Simulation summary

Calculations on tetragonal ZrFe2In [P4/mmm] with r2SCAN meta-GGA (remark: doubtful: it relaxed to a cell whose proportions differ from the given one's by over 8%) yield a Poisson's ratio (Hill average) of 0.336, a longitudinal speed of sound in a polycrystal of 4.404 km/s, a transverse speed of sound in a polycrystal of 2.188 km/s and an elastic Debye temperature of 284.3 K. Calculations on cubic Rb2SiH6 [Fm-3m] (on the lattice of Cs2SiH6) with DFT (PBEsol) yield a Poisson's ratio (Hill average) of 0.175, a longitudinal speed of sound in a polycrystal of 2.966 km/s, a transverse speed of sound in a polycrystal of 1.861 km/s and an elastic Debye temperature of 241.6 K. With HSE06 hybrid DFT, we obtain for cubic LiNbRhIn [F-43m] a Poisson's ratio (Hill average) of 0.294, a longitudinal speed of sound in a polycrystal of 5.468 km/s, a transverse speed of sound in a polycrystal of 2.954 km/s and an elastic Debye temperature of 393.6 K. Calculations on tetragonal LaCdIn5 [P4/mmm] with optB88-vdW yield a Poisson's ratio (Hill average) of 0.358, a longitudinal speed of sound in a polycrystal of 2.940 km/s, a transverse speed of sound in a polycrystal of 1.383 km/s and an elastic Debye temperature of 151.9 K.